DFT results

tetragonal tin(II) fluoride (P42/mnm)
functional: r²SCAN
me* (∥ ab): 1.1 m_e
me* along c: 0.68 m_e

RbNa7Co2O6 (C2/m)
functional: r²SCAN
electron effective mass me* at 25° from the (001) normal: 0.78 m_e
b-axis electron effective mass: 0.91 m_e
electron effective mass me* at 25° from a: 1.0 m_e